| compound | case | method | remark | mean QTAIM charge of the cations in cation plane 1 [e] | mean QTAIM charge of the cations in cation plane 2 [e] | mean QTAIM charge of the cations in cation plane 3 [e] | mean QTAIM charge of the cations in cation plane 4 [e] | mean QTAIM charge of the cations in cation plane 5 [e] | mean QTAIM charge of the cations in cation plane 6 [e] |
|---|---|---|---|---|---|---|---|---|---|
| ferroelectric Pca2_1 Hf₀.₅Zr₀.₅O₂(001) film sandwiched between Mo(110) electrodes under short-circuit conditions | 8 cation planes thick, ordered alloy, bcc Mo strained to fit the film, abrupt single-domain model, polarization counted from cubic fluorite, with 1/2 N added for each outermost cation at its top interface, polarized away from the top interface, planes counted from the interface that the polarization points away from | r²SCAN+rVV10 | not checked against measurements | 2.55 | 2.67 | 2.67 | 2.67 | 2.67 | 2.67 |